Q: What does TM give for Ni3In [Pm-3m] (spin-unpolarized) (remark: doubtful: it includes the strain energy of another functional's geometry)?
A: The energy with respect to the ferromagnetically initialized state is 13.56 meV per Ni atom.

Q: What does optPBE-vdW give for Pt4Ni3Sn [I4/mmm] (alternating spin-up and spin-down (110) planes) (remark: doubtful: it includes the strain energy of another functional's geometry)?
A: The energy with respect to the ferromagnetically initialized state is 17.71 meV per Ni atom.

Task: estimate the LAK result for Pt2NiZn [Pmmm] (spin-unpolarized) (remark: doubtful: it includes the strain energy of another functional's geometry).
Answer: energy with respect to the ferromagnetically initialized state 346.3 meV per Ni atom

Q: What does DFT (PBEsol) give for 2H-CsNiF3 (spin-unpolarized)?
A: The energy with respect to the ferromagnetically initialized state is 1153 meV per Ni atom.

Q: What does RPA@PBEsol give for PdNi3 [C2/m] (spin-unpolarized) (remark: doubtful: it includes the strain energy of another functional's geometry)?
A: The energy with respect to the ferromagnetically initialized state is 112.4 meV per Ni atom.

Q: What does DFT (r2SCAN) give for Ni3Ag5 [Cmmm] (alternating spin-up and spin-down (100) planes) (remark: doubtful: it includes the strain energy of another functional's geometry)?
A: The energy with respect to the ferromagnetically initialized state is -1.05 meV per Ni atom.

Q: What does hybrid DFT (HSE06) give for Sn2NiF6 [P-3] (alternating spin-up and spin-down (0001) planes) (remark: doubtful: it includes the strain energy of another functional's geometry)?
A: The energy with respect to the ferromagnetically initialized state is 3.63 meV per Ni atom.

Task: estimate the vdW-DF2 result for Pt5Ni3 [P4/mmm] (spin-unpolarized) (remark: doubtful: it includes the strain energy of another functional's geometry).
Answer: energy with respect to the ferromagnetically initialized state 61.54 meV per Ni atom